Simulation summary

Q: What does r2SCAN give for NaAlH₄ (I4₁/a)?
A: The G-modulus is 15 GPa and the Young's modulus is 36 GPa.

Task: estimate the r2SCAN result for Zr₂CuGeSi₃ (101) (Cmcm).
Answer: γ_surf 1.8 J/m^2

Q: What does diffusion Monte Carlo on cohesion (with LDA's fixed nodes) give for C4H7O4N7 (P-1)?
A: The E_coh (DMC) is 4.19 eV per atom.

Task: estimate the PBEsol+DMFT at 600 K, paramagnetic result for columbite-type NiV₂O₆.
Answer: maximum instantaneous local moment along a single axis (DMFT) 1.86 Bohr magnetons, largest long-lived local moment along one axis in paramagnetic DMFT 1.80 Bohr magnetons and PM-phase electronic gap within DMFT 2.41 eV

Task: estimate the r2SCAN result for BaCa₂O₃ (P3̄m1).
Answer: magnetic moment 0.0 μB/atom

Task: estimate the r2SCAN result for ScB₃O₆ (C2).
Answer: magnetic moment 0.0 μB/atom

Task: estimate the r2SCAN+rVV10 result for K2PdF5 (P4/mmm).
Answer: enthalpy of formation -2.4 eV per atom

Task: estimate the GW (G₀W₀@r2SCAN) result for Sr₃N₂ (Ia3̄).
Answer: calculated electronic band gap 1.2 eV

Task: estimate the r2SCAN result for Gd3Os (Pnma) (remark: the magnetic order is undecided).
Answer: magnetic moment 0.0 μB/atom

Q: What does r2SCAN give for Mn₅Co₃ (Im3̄m)?
A: The ρ is 7.69 g/cm3, the decomposition energy (negative if stable) is 71 meV atom⁻¹, the cohesion energy is 3.94 eV per atom and the DOS at EF is 0.16 per eV per atom.

Task: estimate the G0W0 with spin-orbit coupling result for AgMgGaTe₃ (Cm).
Answer: calculated electronic band gap 1.2 eV

Task: estimate the r2SCAN result for CrTe₃ (P2₁/c) (remark: the magnetic order is undecided).
Answer: highest magnetic moment on any atom 3.15 Bohr magnetons, volume magnetization μ0M 0.28 T and magnetic energy difference ΔE = E_other − EFM (lowest-energy other order) -1 meV per magnetic atom

Task: estimate the r2SCAN result for the (331) surface of half-Heusler ScNiSb (F-43m) (no spin) (remark: may be polar).
Answer: γ_surf 1.7 J/m^2

Q: What does r2SCAN give for the (121) surface of BaPd5Si2 (Immm)?
A: The E_vac − EF is 3.8 eV.

Q: What does r2SCAN give for Zr₅CrSb₂ (I4/mcm)?
A: The ρ is 7.21 g/cm3, the decomposition energy (negative if stable) is 33 meV atom⁻¹, the cohesion energy is 5.16 eV per atom and the DOS at EF is 0.75 per eV per atom.

Q: What does r2SCAN give for Sc₃Ni₄Si₄ (Immm)?
A: The ρ is 5.16 g/cm3, the decomposition energy (negative if stable) is -1 meV atom⁻¹, the cohesion energy is 5.34 eV per atom and the DOS at EF is 0.42 per eV per atom.